compound, symmetry, case, theory, result
tin disulfide, -, two-dimensional structure, MACE-MPA-0+D3(BJ) (machine-learned potential), formation energy per atom -0.46 eV per atom
Cd2Se3Zn, P3m1, -, PET-OMAD-S (machine-learned potential), volume 26.2 Å³/atom
KOSeTl, Pmm2, -, DFT (PBEsol), calculated density 5.199 g/cm^3; average distance from each atom to its closest neighbor 2.413 Å; cell length a 3.655 Å; unit cell dimension b 4.303 Å; unit-cell edge length c 6.873 Å; mean bond length at the Tl site for 2-fold coordination 2.215 Å
CuGe2Ni2, Pmma, -, SevenNet-l3i5 (machine-learned potential), bulk elastic modulus 142 GPa